Calculated properties

the study of a defect in HSE06 (with r²SCAN's lattice and size correction) predicts that a ruthenium-on-aluminum substitution in WAl₂O₆ (P3̄1m) has a defect's donor level by HSE06, below the conduction-band bottom of 1.82 eV, a defect's acceptor level by HSE06, above the valence-band top of 2.81 eV and a defect's deepest level by HSE06, from the nearer band edge of 1.82 eV.

r2SCAN gives Ca₃As₂ (101̄4) (R3̄c) a surface energy of 0.7 J/m².

r2SCAN gives D022 Al₃Ta (112) (remark: on (112), next to Ta) a barrier to splitting adsorbed H2 in r2SCAN of 0.09 eV, an energy of H2's fragments side by side in r2SCAN of -1.33 eV and a transition-state energy for splitting H2 in r2SCAN of -0.82 eV.

r2SCAN predicts that GaCaP (011) (Pnma) has a surface energy of 0.8 J/m².

r2SCAN gives the (001) surface of Ti2W (C2/m) (remark: on (001), next to Ti) a barrier to splitting adsorbed H2O in r2SCAN of 0.15 eV and a transition-state energy for splitting H2O in r2SCAN of -0.853 eV.

HSE06 predicts that CuAu-ordered In₀.₅Ga₀.₅P has an energy of formation of -0.4 eV per atom.

r2SCAN gives Ba₂GeP₂ (221̄) (P2₁/c) a surface energy of 0.5 J/m².

r²SCANh predicts that SnZn₂₄Hg₇S₃₂ (Cm) has a net moment of 0.0 μB per atom.

HSE06 predicts that ordered GaSb₀.₅P₀.₅ (I4̄2d) has a calculated least direct gap of 1.58 eV, a calculated band gap with spin-orbit coupling of 1.46 eV, a density of 5.01 g/cm³ and an energy above competing phases of 39 meV/atom.

DD-RSH-CAM with spin-orbit coupling predicts that As2TeSe2 (P21/c) has a calculated excess of the least direct gap over the band gap by DD-RSH-CAM of 0.13 eV.

r2SCAN predicts that Ru₄W₁₁ (P4₂/mnm) has a volume of 15 Å³ per atom.

r2SCAN predicts that Zn₁₆PdPr₂ (R3m) (remark: 4f moments left out) has a net moment of 0.0 μB per atom.